When triclinic PtCu₄Ni₂ [P-1, triclinic] is calculated with r²SCAN, the computed E_g is 0.0 eV. We ran HSE06 on Hg substituting for Al in Cu4Al [P213] (1 in 8) and found that its near-Fermi-level density of states (DOS, window half-width ≈ 0.4 eV) is 0.233 states/eV per atom.